DFT results

compound, case, method, remark, "reaction energy per N atom for NH₃(g) → N* + 3/2 H₂(g), negative if exothermic [eV]"
atomic N overlayer on NiSi(010) with mixed Ni/Si termination, "b < a < c, 5.2×10¹⁴ N atoms/cm²", BEEF-vdW on rescaled rev-vdW-DF2 geometries, the same calculation in rev-vdW-DF2 missed its lab check on pure metals, -0.08
layer of atomic N on the Cu(100) surface, θ_N = 5.1 atoms/nm², r²SCAN+rVV10 on rescaled rev-vdW-DF2 geometries, "the same calculation in rev-vdW-DF2 missed its lab check on pure metals; metastable, as a structure with two adatoms bonded lies lower", 1.30
atomic N overlayer on NiAl(110) with mixed Al/Ni termination, θ_N = 10.0 atoms/nm², rev-vdW-DF2, "this method missed its lab check on pure metals; the layer reconstructs the surface, and other reconstructions may be lower; metastable, as a structure with a displaced host atom lies over 1 eV lower", 0.85